Calculated properties

La substituted at the Mo position in non-crystalline MoN, avg. over sites | DFT-r2SCAN (remark: not checked against measurements; a learned potential made the glass; some hops differ from the host atom's; sites were chosen for an easy hop of the host's atom) | binding energy to a neighbouring Mo vacancy (positive if they attract): 1.90 eV
Bi substituted at the Mo position in non-crystalline Mo2C, avg. over sites | DFT-r2SCAN (remark: not checked against measurements; a learned potential made the glass; some hops differ from the host atom's; sites were chosen for an easy hop of the host's atom) | binding energy to a neighbouring Mo vacancy (positive if they attract): 1.00 eV